Calculated properties

DFT (PBEsol) run on Ru3Co5 (Pmm2) finished: density of states within about 0.4 eV of the Fermi energy = 1.153 states/eV per atom, spin polarisation near the Fermi level = -13.28 %, largest local magnetic moment (spin contribution) = 1.657 μ_B
DFT (PBEsol) run on YMn6Ga2Sn4 (P6/mmm), Cd on the Sn site (Cd_Sn) (8-fold site), 1 in 12 finished: density of states within about 0.4 eV of the Fermi energy = 0.829 states/eV per atom, spin polarisation near the Fermi level = -13.11 %, total magnetization of the cell = 38.83 μ_B, largest local magnetic moment (spin contribution) = 2.373 μ_B
HSE12s run on Cr2Rh (Fd-3m), Ni on the Cr site (Ni_Cr), 1 in 16 finished: density of states within about 0.4 eV of the Fermi energy = 0.452 states/eV per atom
HSE06 hybrid DFT run on Y2IrNi3As4 (P-4m2), neutral Ir self-interstitial (Ir_i), 30-atom cell (remark: doubtful: a label or description may not fit the structure that was computed) finished: density of states within about 0.4 eV of the Fermi energy = 0.298 states/eV per atom